DFT results

At the r2SCAN level, a cubic AuAgSb(1 1 0) slab (F-43m, No. 216) (d_slab = 4.5 Å) shows a surface energy of 0.66 J/m².
At the PBEsol level, a monoclinic Nb₃Rh₇(1 0 0) slab (C2/m, No. 12) (d_slab = 20.6 Å) shows a surface energy of 2.64 J/m².
At the r2SCAN+rVV10+SOC level, a hexagonal LaRuZn(10-10) slab (P-62m, No. 189) (d_slab = 18.0 Å) shows a surface energy of 1.33 J/m².
According to HSE06, the (10-10) surface of Ca2LaGa6 (P6/mmm) (6.4 Å film) (remark: doubtful: it includes the strain energy of another functional's geometry) has a surface energy of 1.11 J/m².
At the HISS+SOC level, the (010) surface of PdAu4Al (Amm2) (4.0 Å film) (remark: doubtful: it includes the strain energy of another functional's geometry) shows a surface energy of 1.21 J/m².
According to MS0, a tetragonal AgCuAl₂Se₄(1 0 0) slab (I-42m, No. 121) (d_slab = 8.4 Å) (remark: doubtful: it includes the strain energy of another functional's geometry) has a surface energy of 0.96 J/m².
At the PET-OMat-S (machine-learned potential) level, a tetragonal CoNi₄(0 0 1) slab (I4/m, No. 87) (d_slab = 3.5 Å) shows a surface energy of 2.40 J/m².
According to r2SCAN, the (100) surface of BaZnBiSb (I4/mmm) (9.1 Å film) has a surface energy of 0.43 J/m².
According to WC, the (100) surface of VPt4 (I4/m) (9.2 Å film) (remark: doubtful: it includes the strain energy of another functional's geometry) has a surface energy of 2.79 J/m².
At the HSE06 level, a tetragonal Li₂PtF₆(1 0 0) slab (P4₂/mnm, No. 136) (d_slab = 4.6 Å) (remark: doubtful: it includes the strain energy of another functional's geometry) shows a surface energy of 1.08 J/m².
At the r2SCAN level, a tetragonal Ni₅Ga₄Al(1 0 1) slab (P4/mmm, No. 123) (d_slab = 8.5 Å) shows a surface energy of 2.04 J/m².
According to r2SCAN+D3(BJ)-ATM, an orthorhombic ZrTaN₃(1 0 0) slab (Pnma, No. 62) (d_slab = 8.6 Å) has a surface energy of 1.40 J/m².
At the PET-OMAD-S (machine-learned potential) level, a tetragonal ScZrZn₂(1 1 0) slab (P4/mmm, No. 123) (d_slab = 11.5 Å) shows a surface energy of 1.51 J/m².
According to PET-OMat-S (machine-learned potential), a hexagonal YbZnSn(11-20) slab (P6₃mc, No. 186) (d_slab = 9.2 Å) has a surface energy of 0.73 J/m².
According to rigid-ion Morse (force field), a CaGeO₃ perovskite(1 0 0) slab (Pnma, No. 62) (d_slab = 10.6 Å) (remark: doubtful) has a surface energy of 1.88 J/m².
According to PET-OMat-S (machine-learned potential), a tetragonal GaGe₂Bi(1 1 0) slab (I-42d, No. 122) (d_slab = 10.6 Å) has a surface energy of 0.53 J/m².